Calculated properties

rhombohedral PaOSI (R3m, rhombohedral) by r2SCAN + SOC => valence-band spin splitting 0.00 meV, conduction band spin-splitting energy 180 meV
trigonal SrInPuCl6 (P-31c, trigonal) by r2SCAN+U => width of the fully spin-polarized energy window below the VBM 0.31 eV, fully spin-polarised energy range at the bottom of the conduction band 1.64 eV
triclinic Cs2NaIF6 (P-1, triclinic) by r2SCAN shifted to the HSE06 gap => RI at 589 nm (14° from the c axis) 1.49, RI at 589 nm (vibration direction 11° from b) 1.65, index of refraction at 589 nm along a principal axis tilted 13° from a 1.65
TaNbGe (Pnma) by r2SCAN meta-GGA => mean ε2 over 800–2500 nm (interband only, no Drude term) 41